{"compound": "intermetallic TiCoPtAl", "space_group": "Pmmm", "method": "revPBE", "magnetic moment [μB per atom]": 0.30}
{"compound": "Nd2CoO4 (neodymium cobalt oxide)", "space_group": "I4/mmm", "method": "GGA-PBE", "magnetic moment [μB per atom]": 1.12}